Simulation summary

Crystal & Symmetry & Case & Theory & Result & experimental value \\
\hline
cubic NiZn$_{4}$ & Im$\bar{3}$m, cubic & - & PET-OMat-S (machine-learned potential) & minimum optical phonon frequency ω$_{min}$ at the Γ point (imaginary modes negative) 28.20 cm-1 & - \\
cubic Rb$_{2}$SiF$_{6}$ & Fm$\bar{3}$m, cubic & +1% uniaxial strain along [001], other dimensions held & DFT (PBE) & minimum optical phonon frequency ω$_{min}$ at the Γ point (imaginary modes negative) 46.75 cm-1; mean high-frequency relative permittivity 1.869; orientationally averaged refractive index in the long-wavelength limit 1.367; refractive index difference n$_{e}$ − n$_{o}$ 0.000 & unstrained Rb2SiF6 (Fm-3m): refractive index = 1.3534 (at 589 nm) \\